R-3c AlF3(11-20) on P3121 Te(10-10); r2SCAN+rVV10 with HSE06 band edges; valence offset (film less substrate): -9.13 eV; conduction offset (film less substrate): 1.20 eV
protactinium(110) (I4/mmm)/Ni<sub>5</sub>Ge<sub>3</sub>(001) (C2) interface; r2SCAN+rVV10; work of separation: 3.78 J/m²; shortest distance across: 2.59 Å; contact potential: -1.21 eV